Calculated properties

We ran transition-state theory with Eckart tunneling on PBE0-D3(BJ)//ωB97X-D3(BJ) on the gas-phase ligand exchange Ni(acac)2 + AlH(CH3)2 → NiH(acac) + Al(acac)(CH3)2 (acac: acetylacetonate) (remark: not checked against measurements; in ωB97M-V at 300 °C it's limited by collisions, so only an upper bound; a ground state's spin is unsure; overstated, as the saddle lies below the reactants; a second search found a slower path, over a saddle) and found that its log10 rate constant (cm3 molecule-1 s-1, 100 °C, high-P limit) is -9.5, its log10 rate constant (cm3 molecule-1 s-1, 200 °C, high-P limit) is -9.4, its log10 rate constant (cm3 molecule-1 s-1, 300 °C, high-P limit) is -9.4 and its log10 rate constant (cm3 molecule-1 s-1, 400 °C, high-P limit) is -9.4.

We ran transition-state theory with Eckart tunneling on r2SCAN-D4//ωB97X-D3(BJ) on gas-phase abstraction from Si(OCH₃)₄ by OH to form Si(OCH₂)(OCH₃)₃ and H₂O (remark: overstated, as the saddle lies below the reactants) and found that its log10 rate constant (cm3 molecule-1 s-1, 100 °C, high-P limit) is -9.3, its log10 rate constant (cm3 molecule-1 s-1, 200 °C, high-P limit) is -9.3, its log10 rate constant (cm3 molecule-1 s-1, 300 °C, high-P limit) is -9.5 and its log10 rate constant (cm3 molecule-1 s-1, 400 °C, high-P limit) is -9.8.

We ran transition-state theory with Eckart tunneling on r2SCAN-D4//ωB97X-D3(BJ) on the gas-phase abstraction Nb(CH3)3Cl2 + NH2 → Nb(CH2)(CH3)2Cl2 + NH3 (remark: not checked against measurements) and found that its log10 rate constant (cm3 molecule-1 s-1, 100 °C, high-P limit) is -13.0, its log10 rate constant (cm3 molecule-1 s-1, 200 °C, high-P limit) is -12.9, its log10 rate constant (cm3 molecule-1 s-1, 300 °C, high-P limit) is -12.8 and its log10 rate constant (cm3 molecule-1 s-1, 400 °C, high-P limit) is -12.7.

When the gas-phase silylation reaction MoOCl₃ + Si₂Cl₆ → MoO(SiCl₃)Cl₂ + SiCl₄ is calculated with transition-state theory with Eckart tunneling on PBE0-D3(BJ)//ωB97X-D3(BJ) (remark: not checked against measurements), the log10 rate constant (cm3 molecule-1 s-1, 100 °C, high-P limit) is -39.4, the log10 rate constant (cm3 molecule-1 s-1, 200 °C, high-P limit) is -34.5, the log10 rate constant (cm3 molecule-1 s-1, 300 °C, high-P limit) is -31.3 and the log10 rate constant (cm3 molecule-1 s-1, 400 °C, high-P limit) is -29.1.

We ran transition-state theory with Eckart tunneling on r2SCAN-D4//ωB97X-D3(BJ) on the homogeneous gas-phase protolytic reaction between Nb(CH₃)₃Cl₂ and HCOOH producing Nb(HCOO)(CH₃)₂Cl₂ and CH₄ (remark: the same calculation in ωB97M-V missed its lab check on rates) and found that its log10 rate constant (cm3 molecule-1 s-1, 100 °C, high-P limit) is -16.3, its log10 rate constant (cm3 molecule-1 s-1, 200 °C, high-P limit) is -16.1, its log10 rate constant (cm3 molecule-1 s-1, 300 °C, high-P limit) is -15.9 and its log10 rate constant (cm3 molecule-1 s-1, 400 °C, high-P limit) is -15.8.

When the gas-phase formation of TiCl₃I and SiH₂ICH₃ from Ti(CH₃)Cl₃ and SiH₂I₂ via ligand exchange is calculated with transition-state theory with Eckart tunneling on PW6B95-D3(BJ)//ωB97X-D3(BJ) (remark: not checked against measurements), the log10 rate constant (cm3 molecule-1 s-1, 100 °C, high-P limit) is -28.7, the log10 rate constant (cm3 molecule-1 s-1, 200 °C, high-P limit) is -26.1, the log10 rate constant (cm3 molecule-1 s-1, 300 °C, high-P limit) is -24.5 and the log10 rate constant (cm3 molecule-1 s-1, 400 °C, high-P limit) is -23.3.

When the gas-phase formation of RuH₂F₃ and BH₂F from RuHF₄ and BH₃ via ligand exchange is calculated with transition-state theory with Eckart tunneling on PBE0-D3(BJ)//ωB97X-D3(BJ) (ωB97X-V for some structures) (remark: not checked against measurements; in ωB97M-V at 300 °C it's limited by collisions, so only an upper bound; a lower saddle may exist; needs a change of spin, so may be far slower; overstated, as the saddle lies below the reactants; a path in another spin may be far faster), the log₁₀(k_∞/cm³ molecule⁻¹ s⁻¹) at 100 °C for the quartet pathway is -9.2, the log₁₀(k_∞/cm³ molecule⁻¹ s⁻¹) at 200 °C for the quartet pathway is -9.4, the log₁₀(k_∞/cm³ molecule⁻¹ s⁻¹) at 300 °C for the quartet pathway is -9.7 and the log₁₀(k_∞/cm³ molecule⁻¹ s⁻¹) at 400 °C for the quartet pathway is -10.0.

We ran transition-state theory with Eckart tunneling on r2SCAN-D4//ωB97X-D3(BJ) on the gas-phase protolysis Ta(OH)3I2 + H2O → Ta(OH)4I + HI (remark: the same calculation in ωB97M-V missed its lab check on rates; overstated, as the saddle lies below the reactants) and found that its log10 rate constant (cm3 molecule-1 s-1, 100 °C, high-P limit) is -11.1, its log10 rate constant (cm3 molecule-1 s-1, 200 °C, high-P limit) is -11.8, its log10 rate constant (cm3 molecule-1 s-1, 300 °C, high-P limit) is -12.2 and its log10 rate constant (cm3 molecule-1 s-1, 400 °C, high-P limit) is -12.4.

When the gas-phase reaction Hf(CH3O)(MeCp)2(CH3) + SiH3NHSiH3 → Hf(N(SiH3)2)(CH3O)(MeCp)2 + CH4 (second reactant: a molecular model of an imide bridge; surface modeled: silicon nitride) is calculated with transition-state theory with Eckart tunneling on PW6B95-D3(BJ)//ωB97X-D3(BJ) (remark: not checked against measurements), the log10 rate constant (cm3 molecule-1 s-1, 100 °C, high-P limit) is -25.9, the log10 rate constant (cm3 molecule-1 s-1, 200 °C, high-P limit) is -24.1, the log10 rate constant (cm3 molecule-1 s-1, 300 °C, high-P limit) is -22.8 and the log10 rate constant (cm3 molecule-1 s-1, 400 °C, high-P limit) is -21.8.

When the gas-phase formation of SnH₄ and SiH₃Cl from SnH₃Cl and SiH₄ via ligand exchange is calculated with transition-state theory with Eckart tunneling on r2SCAN-D4//ωB97X-D3(BJ) (remark: not checked against measurements), the log10 rate constant (cm3 molecule-1 s-1, 100 °C, high-P limit) is -32.8, the log10 rate constant (cm3 molecule-1 s-1, 200 °C, high-P limit) is -28.4, the log10 rate constant (cm3 molecule-1 s-1, 300 °C, high-P limit) is -25.5 and the log10 rate constant (cm3 molecule-1 s-1, 400 °C, high-P limit) is -23.5.

We ran transition-state theory with Eckart tunneling on PBE0-D3(BJ)//ωB97X-D3(BJ) on the gas-phase ligand exchange PtH(CH3)2Cp + AlH3 → PtH2(CH3)Cp + AlH2(CH3) (remark: not checked against measurements) and found that its log10 rate constant (cm3 molecule-1 s-1, 100 °C, high-P limit) is -17.9, its log10 rate constant (cm3 molecule-1 s-1, 200 °C, high-P limit) is -17.1, its log10 rate constant (cm3 molecule-1 s-1, 300 °C, high-P limit) is -16.5 and its log10 rate constant (cm3 molecule-1 s-1, 400 °C, high-P limit) is -16.1.

We ran transition-state theory with Eckart tunneling on CCSD(T)//ωB97X-D3(BJ) on the homogeneous gas-phase protolytic reaction between Ga(C₂H₅)I₂ and HI producing GaI₃ and C₂H₆ (remark: the same calculation in ωB97M-V missed its lab check on rates; its basis overbinds saddles with such heavy atoms, so the barrier is probably too low) and found that its log10 rate constant (cm3 molecule-1 s-1, 100 °C, high-P limit) is -20.4, its log10 rate constant (cm3 molecule-1 s-1, 200 °C, high-P limit) is -19.0, its log10 rate constant (cm3 molecule-1 s-1, 300 °C, high-P limit) is -18.1 and its log10 rate constant (cm3 molecule-1 s-1, 400 °C, high-P limit) is -17.5.

When the abstraction Ta(CH₃)₃Cl₂(g) + O(g) → Ta(CH₂)(CH₃)₂Cl₂(g) + OH(g) is calculated with transition-state theory with Eckart tunneling on PW6B95-D3(BJ)//ωB97X-D3(BJ) (remark: not checked against measurements; in ωB97M-V at 300 °C it's limited by collisions, so only an upper bound; overstated, as the saddle lies below the reactants; the pair may be trapped as a complex), the log10 rate constant (cm3 molecule-1 s-1, 100 °C, high-P limit) is -9.2, the log10 rate constant (cm3 molecule-1 s-1, 200 °C, high-P limit) is -9.2, the log10 rate constant (cm3 molecule-1 s-1, 300 °C, high-P limit) is -9.2 and the log10 rate constant (cm3 molecule-1 s-1, 400 °C, high-P limit) is -9.1.

When the gas-phase ligand exchange SiBr2(CH3)2 + Al(CH3)3 → SiBr(CH3)3 + Al(CH3)2Br is calculated with transition-state theory with Eckart tunneling on ωB97M-V//ωB97X-D3(BJ) (remark: not checked against measurements), the log10 rate constant (cm3 molecule-1 s-1, 100 °C, high-P limit) is -28.5, the log10 rate constant (cm3 molecule-1 s-1, 200 °C, high-P limit) is -25.8, the log10 rate constant (cm3 molecule-1 s-1, 300 °C, high-P limit) is -24.0 and the log10 rate constant (cm3 molecule-1 s-1, 400 °C, high-P limit) is -22.7.

We ran transition-state theory with Eckart tunneling on CCSD(T)//ωB97X-D3(BJ) on the gas-phase formation of TaH₂(CH₃)Cl₂ and AlH₂(CH₃) from TaH(CH₃)₂Cl₂ and AlH₃ via ligand exchange (remark: not checked against measurements; overstated, as the saddle lies below the reactants; its basis overbinds saddles with such heavy atoms, so the barrier is probably too low) and found that its log10 rate constant (cm3 molecule-1 s-1, 100 °C, high-P limit) is -9.7, its log10 rate constant (cm3 molecule-1 s-1, 200 °C, high-P limit) is -10.2, its log10 rate constant (cm3 molecule-1 s-1, 300 °C, high-P limit) is -10.8 and its log10 rate constant (cm3 molecule-1 s-1, 400 °C, high-P limit) is -11.2.

When the gas-phase protolysis WH2Cp2 + HN(CH3)2 → WH(N(CH3)2)Cp2 + H2 is calculated with transition-state theory with Eckart tunneling on PBE0-D3(BJ)//ωB97X-D3(BJ) (remark: the same calculation in ωB97M-V missed its lab check on rates), the log10 rate constant (cm3 molecule-1 s-1, 100 °C, high-P limit) is -52.0, the log10 rate constant (cm3 molecule-1 s-1, 200 °C, high-P limit) is -44.2, the log10 rate constant (cm3 molecule-1 s-1, 300 °C, high-P limit) is -39.0 and the log10 rate constant (cm3 molecule-1 s-1, 400 °C, high-P limit) is -35.3.

We ran transition-state theory with Eckart tunneling on PW6B95-D3(BJ)//ωB97X-D3(BJ) on the gas-phase formation of TaClI₄ and SiCl₃I from TaI₅ and SiCl₄ via ligand exchange (remark: not checked against measurements) and found that its log10 rate constant (cm3 molecule-1 s-1, 100 °C, high-P limit) is -26.7, its log10 rate constant (cm3 molecule-1 s-1, 200 °C, high-P limit) is -24.3, its log10 rate constant (cm3 molecule-1 s-1, 300 °C, high-P limit) is -22.7 and its log10 rate constant (cm3 molecule-1 s-1, 400 °C, high-P limit) is -21.6.

We ran transition-state theory with Eckart tunneling on PW6B95-D3(BJ)//ωB97X-D3(BJ) on the homogeneous gas-phase protolytic reaction between BBr₂NH₂ and NH₃ producing BBr(NH₂)₂ and HBr (remark: the same calculation in ωB97M-V missed its lab check on rates) and found that its log10 rate constant (cm3 molecule-1 s-1, 100 °C, high-P limit) is -15.8, its log10 rate constant (cm3 molecule-1 s-1, 200 °C, high-P limit) is -15.2, its log10 rate constant (cm3 molecule-1 s-1, 300 °C, high-P limit) is -14.9 and its log10 rate constant (cm3 molecule-1 s-1, 400 °C, high-P limit) is -14.6.

We ran transition-state theory with Eckart tunneling on ωB97M-V//ωB97X-D3(BJ) on the gas-phase addition Mo((CH3)3CN)2(N(CH3)2)2 + SiH4 → MoH(SiH3NC(CH3)3)((CH3)3CN)(N(CH3)2)2 (remark: not checked against measurements; part of the path wasn't followed, so the barrier may be higher; may be far slower at low pressure) and found that its log10 rate constant (cm3 molecule-1 s-1, 100 °C, high-P limit) is -26.6, its log10 rate constant (cm3 molecule-1 s-1, 200 °C, high-P limit) is -24.2, its log10 rate constant (cm3 molecule-1 s-1, 300 °C, high-P limit) is -22.6 and its log10 rate constant (cm3 molecule-1 s-1, 400 °C, high-P limit) is -21.4.

When the gas-phase silylation reaction IrCl₃ + SiH₂Cl₂ → Ir(SiHCl₂)Cl₂ + HCl is calculated with transition-state theory with Eckart tunneling on r2SCAN-D4//ωB97X-D3(BJ) (remark: not checked against measurements; overstated, as the saddle lies below the reactants; strong spin-orbit coupling is left out), the log10 rate constant (cm3 molecule-1 s-1, 100 °C, high-P limit) is -9.6, the log10 rate constant (cm3 molecule-1 s-1, 200 °C, high-P limit) is -9.5, the log10 rate constant (cm3 molecule-1 s-1, 300 °C, high-P limit) is -9.5 and the log10 rate constant (cm3 molecule-1 s-1, 400 °C, high-P limit) is -9.6.

When the gas-phase silylation BBr3 + Si2Cl6 → BBr2SiCl3 + SiBrCl3 is calculated with transition-state theory with Eckart tunneling on PBE0-D3(BJ)//ωB97X-D3(BJ) (remark: not checked against measurements), the log10 rate constant (cm3 molecule-1 s-1, 100 °C, high-P limit) is -47.2, the log10 rate constant (cm3 molecule-1 s-1, 200 °C, high-P limit) is -40.6, the log10 rate constant (cm3 molecule-1 s-1, 300 °C, high-P limit) is -36.2 and the log10 rate constant (cm3 molecule-1 s-1, 400 °C, high-P limit) is -33.2.

When the gas-phase formation of WH₂(O)₂ and SiH₃Cl from WH(O)₂Cl and SiH₄ via ligand exchange is calculated with transition-state theory with Eckart tunneling on PW6B95-D3(BJ)//ωB97X-D3(BJ) (remark: not checked against measurements), the log10 rate constant (cm3 molecule-1 s-1, 100 °C, high-P limit) is -26.9, the log10 rate constant (cm3 molecule-1 s-1, 200 °C, high-P limit) is -24.0, the log10 rate constant (cm3 molecule-1 s-1, 300 °C, high-P limit) is -22.1 and the log10 rate constant (cm3 molecule-1 s-1, 400 °C, high-P limit) is -20.8.

When the gas-phase insertion SiCl(CH3)3 + GeH2 → CH3Si(CH3)2GeH2Cl is calculated with transition-state theory with Eckart tunneling on PBE0-D3(BJ)//ωB97X-D3(BJ) (remark: the same calculation in ωB97M-V missed its lab check on rates; may be far slower at low pressure), the log10 rate constant (cm3 molecule-1 s-1, 100 °C, high-P limit) is -15.0, the log10 rate constant (cm3 molecule-1 s-1, 200 °C, high-P limit) is -14.9, the log10 rate constant (cm3 molecule-1 s-1, 300 °C, high-P limit) is -14.7 and the log10 rate constant (cm3 molecule-1 s-1, 400 °C, high-P limit) is -14.6.

We ran transition-state theory with Eckart tunneling on ωB97M-V//ωB97X-D3(BJ) on the gas-phase oxidative addition Pt(acac)2 + CH3OH → PtH(CH3O)(acac)2 (acac: acetylacetonate) (remark: this method missed its lab check on rates; may be far slower at low pressure) and found that its log10 rate constant (cm3 molecule-1 s-1, 100 °C, high-P limit) is -41.0, its log10 rate constant (cm3 molecule-1 s-1, 200 °C, high-P limit) is -35.4, its log10 rate constant (cm3 molecule-1 s-1, 300 °C, high-P limit) is -31.6 and its log10 rate constant (cm3 molecule-1 s-1, 400 °C, high-P limit) is -28.9.

When the gas-phase protolysis SiFI3 + HI → SiI4 + HF is calculated with transition-state theory with Eckart tunneling on CCSD(T)//ωB97X-D3(BJ) (remark: the same calculation in ωB97M-V missed its lab check on rates; its basis overbinds saddles with such heavy atoms, so the barrier is probably too low), the log10 rate constant (cm3 molecule-1 s-1, 100 °C, high-P limit) is -40.4, the log10 rate constant (cm3 molecule-1 s-1, 200 °C, high-P limit) is -34.7, the log10 rate constant (cm3 molecule-1 s-1, 300 °C, high-P limit) is -30.9 and the log10 rate constant (cm3 molecule-1 s-1, 400 °C, high-P limit) is -28.3.

We ran transition-state theory with Eckart tunneling on r2SCAN-D4//ωB97X-D3(BJ) on the gas-phase abstraction Ga(CH3)3 + Br → Ga(CH2)(CH3)2 + HBr (remark: the pair may be trapped as a complex) and found that its log10 rate constant (cm3 molecule-1 s-1, 100 °C, high-P limit) is -13.6, its log10 rate constant (cm3 molecule-1 s-1, 200 °C, high-P limit) is -12.9, its log10 rate constant (cm3 molecule-1 s-1, 300 °C, high-P limit) is -12.5 and its log10 rate constant (cm3 molecule-1 s-1, 400 °C, high-P limit) is -12.1.

When the gas-phase protolysis TiF4 + CH3C(O)OH → Ti(CH3C(O)O)F3 + HF is calculated with transition-state theory with Eckart tunneling on r2SCAN-D4//ωB97X-D3(BJ) (remark: the same calculation in ωB97M-V missed its lab check on rates), the log10 rate constant (cm3 molecule-1 s-1, 100 °C, high-P limit) is -16.0, the log10 rate constant (cm3 molecule-1 s-1, 200 °C, high-P limit) is -15.6, the log10 rate constant (cm3 molecule-1 s-1, 300 °C, high-P limit) is -15.4 and the log10 rate constant (cm3 molecule-1 s-1, 400 °C, high-P limit) is -15.1.

When the gas-phase formation of MoH(O)₂F and SiF(CH₃)₃ from MoO₂F₂ and SiH(CH₃)₃ via ligand exchange is calculated with transition-state theory with Eckart tunneling on ωB97M-V//ωB97X-D3(BJ) (remark: not checked against measurements), the log10 rate constant (cm3 molecule-1 s-1, 100 °C, high-P limit) is -21.0, the log10 rate constant (cm3 molecule-1 s-1, 200 °C, high-P limit) is -19.7, the log10 rate constant (cm3 molecule-1 s-1, 300 °C, high-P limit) is -18.8 and the log10 rate constant (cm3 molecule-1 s-1, 400 °C, high-P limit) is -18.2.

We ran transition-state theory with Eckart tunneling on ωB97M-V//ωB97X-D3(BJ) on the gas-phase protolysis Pt(MeCp)(CH3)Cl2 + HCl → Pt(MeCp)Cl3 + CH4 (remark: this method missed its lab check on rates) and found that its log10 rate constant (cm3 molecule-1 s-1, 100 °C, high-P limit) is -36.7, its log10 rate constant (cm3 molecule-1 s-1, 200 °C, high-P limit) is -31.8, its log10 rate constant (cm3 molecule-1 s-1, 300 °C, high-P limit) is -28.6 and its log10 rate constant (cm3 molecule-1 s-1, 400 °C, high-P limit) is -26.3.

We ran transition-state theory with Eckart tunneling on ωB97M-V//ωB97X-D3(BJ) on the gas-phase abstraction Si(CH3)3(N(CH3)2) + NH2 → Si(CH2)(CH3)2(N(CH3)2) + NH3 and found that its log10 rate constant (cm3 molecule-1 s-1, 100 °C, high-P limit) is -17.3, its log10 rate constant (cm3 molecule-1 s-1, 200 °C, high-P limit) is -16.7, its log10 rate constant (cm3 molecule-1 s-1, 300 °C, high-P limit) is -16.2 and its log10 rate constant (cm3 molecule-1 s-1, 400 °C, high-P limit) is -15.8.

When the gas-phase reaction RuCp2 + SiCl(OSiH3)3 → RuCpCl + Si(OSiH3)3(cyclo[CHCHCHCHCH]) (second reactant: a molecular model of a chloride; surface modeled: silica) is calculated with transition-state theory with Eckart tunneling on ωB97M-V//ωB97X-D3(BJ) (remark: not checked against measurements), the log10 rate constant (cm3 molecule-1 s-1, 100 °C, high-P limit) is -47.8, the log10 rate constant (cm3 molecule-1 s-1, 200 °C, high-P limit) is -41.1, the log10 rate constant (cm3 molecule-1 s-1, 300 °C, high-P limit) is -36.7 and the log10 rate constant (cm3 molecule-1 s-1, 400 °C, high-P limit) is -33.6.

When the gas-phase protolysis Ti(CH3)Cl3 + (CH3)2NNH2 → Ti(CH3N(CH3)NH)(CH3)Cl2 + HCl is calculated with transition-state theory with Eckart tunneling on PW6B95-D3(BJ)//ωB97X-D3(BJ) (remark: the same calculation in ωB97M-V missed its lab check on rates), the log10 rate constant (cm3 molecule-1 s-1, 100 °C, high-P limit) is -19.2, the log10 rate constant (cm3 molecule-1 s-1, 200 °C, high-P limit) is -18.5, the log10 rate constant (cm3 molecule-1 s-1, 300 °C, high-P limit) is -18.0 and the log10 rate constant (cm3 molecule-1 s-1, 400 °C, high-P limit) is -17.6.